First-principles data

Rb2ZrClBr5 (I4mm)
functional: PET-OMAD-S (machine-learned potential)
remark: without LO-TO splitting
highest phonon wavenumber at q = 0 (without LO–TO splitting): 300 cm-1

ZrMnRh2 (P4/mmm)
functional: LDA
DOS within ~0.4 eV of EF: 0.672 states/eV per atom
largest on-site spin moment: 3.449 μ_B

SiH2Br2 (C2/c)
functional: rVV10
remark: doubtful
orientationally averaged effective hole mass (harmonic average): 2.515 m₀

Mg2VO3 (Immm), -2% uniaxial strain parallel to [010]
functional: r2SCAN
remark: doubtful
orientationally averaged effective hole mass (harmonic average): 3.212 m₀